Calculated properties

compound  symmetry  case  method  remark  result
amorphous oxide with a metal composition of In:Ga:Zn = 1:2:1  -  Ga atom (bonded to 4 O; 3.93 Å from the defect) at interstitial H (charge +1; as a hydroxyl; nearest metals Ga at 2.4 Å, Ga at 2.5 Å, In at 2.6 Å, Ga at 2.7 Å and In at 3.0 Å)  r2SCAN  not checked against measurements; a learned potential made the glass; without the cell's charged background, about 0.2 eV higher per unit of positive charge; with the core hole its sign may differ  initial-state Ga 1s core-level binding energy shift relative to the Ga average in the defect-free film -0.15 eV; initial-state Ga 1s core-level binding energy shift relative to the same atom in the defect-free structure 0.06 eV
platinum in place of an titanium atom in amorphous Ti₃₅Al₁₅N₅₀  -  mean over sites  r2SCAN  not checked against measurements; a learned potential made the glass; sites were chosen for an easy hop of the host's atom  Em into a neighbouring V_Ti 1.18 eV
alpha-quartz SiO2  P3221  C on O's site next to a vacancy of O, net spin 0 μB at charge +2 and 1 μB at charge +1  HISS  an unsure charge correction; such barriers missed their lab check, and real ones can be far lower  ΔEb for hole capture, q = +1 (classical, from potential energy curves along the configuration coordinate) 0.05 eV; activation barrier for capture of a hole at charge +1, Marcus model 0.02 eV
ordered Ga₀.₁₂₅Al₀.₈₇₅N  Cm  gallium-site scandium (Sc_Ga), an ordered alloy  r2SCAN  -  number of unpaired spins in charge state +1 1; number of unpaired spins in charge state 0 0.0
a-In-Zn-O (cation ratio In:Zn = 1:2)  -  In atom (bonded to 5 O; 2.91 Å from the defect) at interstitial H (charge -1; as H on metal; nearest metals Zn at 1.7 Å, Zn at 1.8 Å, In at 2.9 Å, Zn at 3.0 Å and Zn at 3.2 Å)  HSE06 on r2SCAN geometries  such values missed their lab check, which had only other elements; a learned potential made the glass; usually not the lowest form at this charge  C_Q(¹¹⁵In) -191 MHz
α-Al₂O₃  R-3c  aluminum-site technetium (Tc_Al), net spin 2 μB at charge +2 and 3 μB at charge +1  HISS + one-dimensional multiphonon theory with HSE06 coupling  such values missed their lab check badly, and real capture can be far faster  direct multiphonon-emission cross section for valence-band hole capture at room temperature, q = +1 2.4e-18 cm²
N-decorated O vacancy near the interface of amorphous Al₂O₃ on amorphous InGa₃Zn₂O₈  -  5.2 Å into the amorphous Al2O3 from interface 1  HISS  one site in one model; shallow levels aren't counted; the defect moves or rebonds away from this site; includes a wider rearrangement of the stack; a more oxidized form may be more stable  thermodynamically stable charge state with EF at the valence band maximum of amorphous InGa₃Zn₂O₈ 5 e
2Al+1Ga-backed N dangling-bond trap near Si₃N₄ on polar-face Al₀.₂₅Ga₀.₇₅N  -  0.8 Å into the Al0.25Ga0.75N from interface 2, the N face, (000-1), of Al0.25Ga0.75N against Si3N4, total charge 0, reaction: N-H → bare N + H on a nearby anion  r2SCAN + harmonic transition-state theory  one path at one site in one model; only H's modes are counted; no tunnelling; not checked against measurements  hydrogen/deuterium rate ratio of the forward reaction at 125 °C 3.8; hydrogen/deuterium rate ratio of the forward reaction at 400 °C 2.4; H/D KIE for the reverse step at 125 °C 3.8; H/D KIE for the reverse step at 400 °C 2.3
diamond cubic Si  -  gallium–sulfur defect pair (Ga_Si–S_Si), charge 0, spin 1/2, about C3v symmetry, nucleus: Si with 4 Si at 2.35 to 2.36 Å, 3.86 Å from the atom with the most spin, mean of 3 alike  HSE06  probably depends on the cell's size  Voronoi atomic spin population ρ 0.008 electrons; s-projected spin magnetization within the atom's PAW sphere 0.001 electrons; p-projected spin magnetization within the atom's PAW sphere 0.001 electrons
amorphous Ga₂O₃  -  O atom (bonded to 3 Ga; 3.26 Å from the defect) at an O vacancy (charge +2; the missing O was bonded to 3 Ga; nearest metals Ga at 2.4 Å, Ga at 2.7 Å, Ga at 2.8 Å, Ga at 3.0 Å and Ga at 3.0 Å)  r2SCAN  such values missed their lab check; a learned potential made the glass  ¹⁷O quadrupole coupling C_Q (eQV_zz/h) 3.88 MHz; quadrupolar asymmetry 0.18
gaseous AlBr3(OMe2)  -  name: tribromo(dimethyl ether)aluminium  binary-encounter-Bethe (BEB) theory on G0W0 levels//ωB97X-D3(BJ)  not checked against measurements  ionization rate constant Kiz for Maxwellian electrons at Te = 2 eV 7.2e-16 m³/s; ionization rate constant Kiz for Maxwellian electrons at Te = 3 eV 5.9e-15 m³/s; ionization rate constant Kiz for Maxwellian electrons at Te = 5 eV 3.7e-14 m³/s; ionization rate constant Kiz for Maxwellian electrons at Te = 10 eV 1.8e-13 m³/s
anatase TiO₂  -  bromine interstitial (Brᵢ), in the lowest form on its migration path  HSE06  not checked against measurements  lowest principal value of the elastic dipole tensor for q = -1, EF = E_VBM (positive = expansive) 13.3 eV; middle eigenvalue of the elastic dipole tensor, charge state -1, EF at the valence band maximum (positive for lattice expansion) 28.7 eV; P_max(q = -1, EF = E_VBM), largest eigenvalue of the elastic dipole tensor (positive = expansion) 30.5 eV
amorphous In-Zn oxide (In:Zn = 1:3)  -  O atom (of a hydroxyl; neighbours Zn at 2.06 Å (which has 4 O), Zn at 2.07 Å (4 O), In at 2.18 Å (6 O); H at 0.979 Å; 0.98 Å from the defect) at interstitial H (charge +1; as a hydroxyl; nearest metals Zn at 2.3 Å, Zn at 2.5 Å, Zn at 2.5 Å, Zn at 2.5 Å and In at 2.6 Å)  r2SCAN with half a core hole  such values missed their lab check; a learned potential made the glass  O K-edge NEXAFS onset shift referenced to the same atom without the defect 2.54 eV; defect-induced shift of the same atom's O K-edge absorption centroid 1.26 eV
anatase cell of 16 TiO₂ units with 1 Lu and 1 Ta occupying Ti positions  -  lowest arrangement found, stress-free, space group Pm  r2SCAN+rVV10  not checked against measurements; 4f levels left out  normalised weight w_O at the valence band edge 0.96; Ti contribution to the conduction band minimum 0.97
the reaction H2O* + Cl* → HCl* + OH* on Ru(0001) precovered with 5.9 Cl per nm²  -  1.02 nm² cell  harmonic transition-state theory on r2SCAN+rVV10//rev-vdW-DF2  the same calculation in rev-vdW-DF2 missed its lab check on clean surfaces' barriers  log10 of the forward rate coefficient in s⁻¹ per surface site at 200 °C, for unit coverages of the reactants -1.6; log10 of the forward rate coefficient in s⁻¹ per surface site at 300 °C, for unit coverages of the reactants 1.0; log10 of the forward rate coefficient in s⁻¹ per surface site at 400 °C, for unit coverages of the reactants 2.8; log10(k_rev/s⁻¹) at 300 °C, per site at unit coverages 11.6
5-atom Pd cluster on the bare RuAl(110) surface  -  unreacted with the surface  RPBE  the same calculation in r2SCAN+rVV10 missed its lab check  energy change on going from the flat-lying to the heaped or upright form 1.46 eV
adsorbate-free β-Si₃N₄(0001)  -  Ta atom (bonded to 5 N, and to N of the surface) of intact adsorbed Ta(NMe2)5, coverage 0.67 per nm²  r2SCAN on r2SCAN+rVV10 geometries  the surface is metastable, as it has a lower form; at best metastable, as a reacted form is lower; less sure, as electrons probably drifted into a level that the hole pulls down  net Bader charge of the core-ionized tantalum atom, core-hole charge included 2.24 e; ΔN_Bader of the adsorbate (core-hole state minus ground state, overestimates charge transfer) 0.38
near-interfacial O_i defect in an a-HfO₂/a-Al₂O₃ stack  -  0.9 Å into the amorphous Al2O3 from interface 2, bonded to 2 O at charge +2, bonded to 2 Al + 2 Hf at charge -2  HISS  one site in one model; the defect moves or rebonds away from this site; not converged with the cell's size; the same calculation in HSE06 missed its lab check  (0/-2) charge transition level above the a-HfO₂ VBM 2.15 eV
solution-phase reaction HF + Si(OH)₃(SbH₂) → SiF(OH)₃ + SbH₃ (solvent: water)  -  undissociated molecules at 1 mol/L in pure water, no explicit solvent  PBE0-D3(BJ)/SMD//B3LYP-D4  checked against only a few measurements; the continuum hydrates HF too weakly  ΔG at 25 °C -114.1 kJ/mol
polar orthorhombic HfO₂  Pca2₁  silicon–oxygen defect pair (Si_Hf–Oᵢ), charge -1, spin 1/2, about C1 symmetry, nucleus: Hf with 7 O at 2.03 to 2.21 Å, 3.42 Å from the atom with the most spin  r2SCAN on HSE06 geometries  this charge is never the stable one; the electron may be partly the host's own  Voronoi atomic spin population ρ 0.004 electrons
Zn2/Ti(0001)  -  unreacted with the surface  r2SCAN+rVV10  this method missed its lab check; the slab's magnetism may be an artefact  energy change on going from the flat-lying to the heaped or upright form 1.28 eV
(001)-oriented polar orthorhombic Hf₀.₅Zr₀.₅O₂ (space group Pca2_1) between short-circuited nitrogen-terminated HfN(111) electrodes  -  8 cation planes thick, ordered alloy, rock-salt HfN strained to fit the film, abrupt single-domain model, polarization counted from cubic fluorite, planes counted from the interface that the polarization points away from  r2SCAN+rVV10  not checked against measurements; the electrode is strained by up to 5.3%; an electrode reconstructed  mean QTAIM charge of the cations in cation plane 1 2.62 e; mean QTAIM charge of the cations in cation plane 2 2.67 e; mean QTAIM charge of the cations in cation plane 3 2.67 e; mean QTAIM charge of the cations in cation plane 4 2.67 e; mean QTAIM charge of the cations in cation plane 5 2.67 e; mean QTAIM charge of the cations in cation plane 6 2.67 e
diamond-cubic Ge  Fd-3m  silicon-vacancy complex (Si_Ge–V_Ge), net spin 2 μB at charge -2 and 1 μB at charge -3  DD-r2SCAN  the spin is unsure; the pair isn't bound at some charges; depends on the cell's size; such barriers missed their lab check, and real ones can be far lower  Marcus barrier for electron capture in charge state -2 0.04 eV
wurtzite GaN  P63mc  K on Ga's site, charge -1, spin 1/2, about Cs symmetry, nucleus: K with 5 N at 2.33 to 3.12 Å, part of the defect, 2.33 Å from the atom with the most spin  PBEsol on HSE06 geometries  the isotropic part lacks core polarization  isotropic ³⁹K hyperfine coupling a -4.57 MHz; anisotropic ³⁹K hyperfine constant b (A∥ = a + 2b) 7.51 MHz
MgO  Fm-3m  N on O's site next to N on O's site, charge +1, spin 1/2, about D2h symmetry, nucleus: Mg with 5 O at 2.07 to 2.12 Å and 1 N at 2.25 Å, 2.25 Å from the atom with the most spin, mean of 4 alike  r2SCAN on HSE06 geometries  this charge is never the stable one; the isotropic part lacks core polarization  isotropic part of the ²⁵Mg hyperfine tensor -8.03 MHz; b(²⁵Mg) = (A∥ − a)/2 -1.20 MHz
perovskite BaTiO3 with 1 Ca for Ba and 1 Hf for Ti in 8 formula units  -  one quasi-random cell, stress-free, space group R3m  r2SCAN+rVV10  not checked against measurements  mean distance between hafnium and its coordinating neighbours 2.072 angstrom; shortest Hf bond length 2.048 angstrom; effective coordination number (ECN) of hafnium 6; greatest distance of any Hf atom from its ideal site 0.07 angstrom; greatest distance of any O atom from its ideal site 0.08 angstrom
alpha-TeO2  P41212  Ir on Te's site  r2SCAN  this charge state isn't settled  iridium Bader net charge at a total defect charge of -1 1.45 e
cubic AlAs  -  tellurium–hydrogen defect pair (Te_As–Hᵢ), charge 0, C3v symmetry, local vibrational mode: the highest of 2, mainly a stretch of Al-H  r2SCAN  -  harmonic frequency shift on replacing the defect's hydrogen with deuterium -442.8 cm^-1; ν(H)/ν(D) (harmonic, H → D at the defect) 1.398
hydroxylated m-ZrO₂(001) surface at a bridging OH coverage of 7.5 nm⁻²  -  band of the bend of OH bonded to two Zr (the highest in wavenumber of 4 such; one mode per cell) at the reacting site after the step O-H* + HfCl4 → O-HfCl3* + HCl, 1.1 nm² cell  r2SCAN+rVV10  not checked against measurements; the product may have lower forms  out-of-plane IR intensity per cell 0.5 km/mol
Ta-terminated (0001) face of θ-TaN  -  ordered monolayer of the thiol C6H6S (R-SH → RS* + ½ H2, R = phenyl), 4.48 molecules per nm², 2 per cell  optB88-vdW on rev-vdW-DF2 geometries  this kind of calculation missed its lab check; such changes were mostly too negative; noisy by about 0.05 eV; a ring has leant over, and binds through its carbons  work function shift ΔΦ on coating -2.16 eV
a-In-Ga-O (cation ratio In:Ga = 2:1)  -  O atom (bonded to 1 In and 2 Ga; to 2 In and 2 Ga without the defect; 2.14 Å from the defect) at an O vacancy (charge +2; the missing O was bonded to 2 In and 2 Ga; nearest metals Ga at 2.3 Å, Ga at 2.3 Å, In at 2.4 Å, In at 2.4 Å and In at 3.6 Å)  r2SCAN  not checked against measurements; a learned potential made the glass; without the cell's charged background, about 0.2 eV higher per unit of positive charge; with the core hole its sign may differ  initial-state O 1s core-level binding energy shift relative to the O average in the defect-free film 0.65 eV; initial-state O 1s core-level binding energy shift relative to the same atom in the defect-free structure 0.56 eV
Mo_Si substitutional defect at the coincidence-site-lattice interface of Si-terminated CoSi₂(111) with β-phase Si₃N₄(0001)  -  substituting for Si 2.3 Å from the interface plane, one solute atom per 0.49 nm², matched at 4:1 surface cells, rotated by 0°, Si3N4 strained by -1.2% and -1.2%  r2SCAN  not checked against measurements; an idealized interface, with no sites tried inside the Si3N4; depends on the coverage, as the cell is narrow  E_seg relative to a substitutional site in bulk CoSi₂ (negative if bound) 0.02 eV